{"formula": "InP", "case": "Cd_In, charge -1, atom: P with 3 In at 2.53 Å and 1 Cd at 2.55 Å, 2.5 Å from the defect", "xc": "PBEsol ΔSCF on r²SCAN geometries", "remark": "such values missed their lab check, which had only other elements; one k-point can split like atoms by about 0.3 eV", "change in phosphorus 2p binding energy from its perfect-crystal value [eV]": -0.46}
{"formula": "zinc-blende GaP", "sg": "F-43m", "case": "O on P's site next to Zn on Ga's site, charge 0, atom: P with 1 Zn at 2.29 Å and 3 Ga at 2.34 to 2.36 Å, 2.3 Å from the defect", "xc": "PBEsol ΔSCF on r²SCAN geometries", "remark": "such values missed their lab check, which had only other elements; one k-point can split like atoms by about 0.3 eV", "change in phosphorus 2p binding energy from its perfect-crystal value [eV]": -0.22}